Simulation summary

| crystal | space group | system | theory | remark | result |
|---|---|---|---|---|---|
| ordered Mg₀.₃₇₅Zn₀.₆₂₅S₀.₆₂₅Te₀.₃₇₅ | P3m1, trigonal | - | HSE | - | calculated widest gap near the Fermi level 1.345 eV; calculated gap between filled and empty levels 1.345 eV |
| ReSTe | F-43m, cubic | rhodium substitutional on rhenium (Rh(Re)), substitution level 1/16 | r²SCAN | - | lattice constant a 10.15 Å; mean distance from the doped site to its 3 nearest neighbours 2.422 Å; change in volume per atom 0.578 % |
| LaGa₂Al₂ | I4/mmm, tetragonal | - | GGA-PBEsol | - | density of states within about 0.4 eV of the Fermi level 0.436 states/eV per atom |
| CaO₄ | P2/m, monoclinic | - | SevenNet-0 (machine-learned potential) | doubtful: it relaxed to a cell whose proportions differ from the given one's by over 8%; without LO-TO splitting | top optical phonon 1468 cm⁻¹ |
| HfTi₂Se₆ | P-31m, trigonal | 2D sheet, 2-layer stack | HSEsol | doubtful: this k-mesh is coarse for a metal | ionization potential 5.6 eV |
| YInIr₂O₇ | Imma, orthorhombic | - | r²SCAN | - | volume 12 Å³ per atom |
| HfTiMoCu | P4mm, tetragonal | - | r²SCAN | - | volume 16 Å³ per atom |
| CaY8 | I4/mmm | (110) surface, 7.5 Å film | BEEF-vdW | doubtful: it includes the strain energy of another functional's geometry | surface energy 1.1 J/m² |
| Cu₅Co₂PtNi₆ | Cm, monoclinic | - | GGA-PBEsol | - | energy of formation 0.1 eV per atom |
| Hg₃Zn₁₂S₃As₂Se₁₀ | Cm, monoclinic | small pair separation | PBEsol+D3(BJ) | doubtful: it includes the strain energy of another functional's geometry | interaction energy of the pair (negative for attraction) -0.201 eV |
| VIr₂Al₈ | Immm, orthorhombic | (001) slab, 16.6 Å thick layer | TM | doubtful: it includes the strain energy of another functional's geometry | surface energy 2.4 J/m² |
| Zr2Ni2GaSb | I-42d | - | r2SCAN+rVV10 | - | hole mass (harmonic mean over directions) 0.802 m_e |
| ordered Cd₀.₂₅Zn₀.₇₅S₀.₅Se₀.₅ | Pm, monoclinic | neutral zinc antisite on the cadmium site (Zn(Cd)), 32-atom supercell | HSE | - | calculated widest gap near the Fermi level 2.389 eV; calculated gap between filled and empty levels 2.389 eV |
| Mg2Co3CuO6 | Pm | - | PET-OMat-S (machine-learned potential) | not the ground state; doubtful: the cell and its end members may not have kept one structure | energy of mixing from MgCu2O3 and MgCo2O3 in the Pmmn structure 24.62 meV/atom |
| BeGaAlSe₄ | I-4, tetragonal | lead substitutional on aluminum (Pb(Al)), substitution level 1/8 | LMBJ | - | largest spin moment on one atom 0.156 μB |
| CuInSn | P4/nmm | (100) surface, 4.5 Å film | GGA-PBEsol | doubtful | density of states within about 0.2 eV of the Fermi level 0.378 states/eV per atom |